Simulation summary

HSE06 + Boltzmann transport with a constant mean free path gives Lu₅Si₃ [P6₃/mcm, No. 193] (r2SCAN structure) (remark: the same calculation in r2SCAN missed its lab check) a low-field Hall coefficient R0 for H ∥ a at T = 295 K of -5.73 ×10⁻¹⁰ m³/C, an ordinary weak-field Hall coefficient at 295 K with the field along the c axis (negative for electron-like carriers) of -26.1 ×10⁻¹⁰ m³/C and a low-field ordinary Hall constant at 295 K, averaged over field directions (positive if hole-like) of -12.5 ×10⁻¹⁰ m³/C.